amorphous indium zinc oxide with an atomic In:Zn ratio of 5:1, In atom (bonded to 6 O; 3.45 Å from the defect) at interstitial H (charge +1; as a hydroxyl; nearest metals In at 2.6 Å, In at 2.7 Å, In at 2.8 Å, In at 2.9 Å and In at 3.1 Å)
functional: r2SCAN meta-GGA
remark: such values missed their lab check, which had only other elements; a learned potential made the glass
quadrupole coupling C_Q of ¹¹⁵In: 102 MHz
field-gradient asymmetry η: 0.28

clean (110) surface of tantalum, Si atom (in SiH; bonded to H, and to 4 Ta of the surface) of reacted SiH2I2 (split into SiH (on Ta), H (on Ta) and 2 × I (on Ta)), coverage = 0.81/nm2
functional: RPBE ΔSCF on r2SCAN+rVV10 geometries
remark: not checked against measurements; other products may be lower
core-level Si 2p3/2 binding-energy shift (relative to Si bonded to 2 H and 2 I in gaseous SiH2I2, after adding the adsorbate-free surface's work function): -4.81 eV

GaN(0001), with OH on three in four of the top Ga atoms and H2O on the rest, reaction O-H* + TiCl4 → O-TiCl3* + HCl (first ligand exchange), 1.05 nm² slab cell
functional: ωB97M-V//r2SCAN+rVV10
remark: not checked against measurements; the polar slab has an unscreened field
reaction energy (from the separated reactants to the separated products, at the best site found): -1.33 eV

atomic-O-covered Al-terminated D023-ZrAl3(110) surface, simulation cell of 1.47 nm² in the surface plane
functional: rev-vdW-DF2
remark: not checked against measurements; the surface itself rearranges; lies above a mixture of thinner and denser layers in rev-vdW-DF2
mean formation energy per adsorbate (8.2 per nm², against O2(g)): -4.38 eV
mean formation energy per adsorbate (12.2 per nm², against O2(g)): -4.41 eV
mean formation energy per adsorbate (16.3 per nm², against O2(g)): -4.47 eV